* V2Ir3Al (space group P4/mmm): DFT (r2SCAN) lattice constant a 2.802 Å, lattice constant c 10.39 Å, density 14.36 g/cm³, mean distance to the nearest neighbour 2.618 Å, mean distance from Al to its 12 nearest neighbours 2.661 Å
* AlIn2N4Sc (space group R3m): DFT (PBEsol) lattice constant a 3.159 Å, lattice constant c 30.88 Å, density 6.675 g/cm³, mean distance to the nearest neighbour 2.208 Å, shortest distance from Sc to its first shell of neighbours 2.214 Å, longest distance from Sc to its first shell of neighbours 2.228 Å